Calculated properties

With CCSD(T)//PBE0-D3(BJ), we obtain for the gas-phase reaction CH3N(CH3)CH2CHNCH3 → CH3NCHCH2 + N(CH3)2 (remark: not checked against measurements) a reaction enthalpy Δ$_{r}$H at T = 298 K of 283.8 kJ/mol.